DFT results

[rev-vdW-DF2] solid Hf(C17H29)(C7H7) (C17H29 has SMILES CC(C)c1c[c-](C(C)C)c(C(C)C)c1C(C)C, C7H7 has SMILES C1=CC=C[CH-]C=C1), molecular solid in P21/c, primitive cell of 4 formula units, assumed to pack like the corresponding zirconium compound: average Hf-C bond distance = 2.386 Å, closest approach of carbon and hydrogen atoms in different molecules = 2.65 Å, shortest intermolecular H···H distance = 2.09 Å, shortest intermolecular C···C distance = 3.56 Å
[rev-vdW-DF2] solid Hf(C5Me5)(CH6B)3 (CH6B has SMILES [BH3-]C), molecular crystal, space group P43, 4 formula units per primitive cell, hypothetical packing copied from the Zr analogue: average Hf-C bond distance = 2.500 Å, average Hf-B bond distance = 2.347 Å, closest approach of boron and hydrogen atoms in different molecules = 2.80 Å, shortest intermolecular H···H distance = 2.12 Å, closest approach of carbon and hydrogen atoms in different molecules = 2.89 Å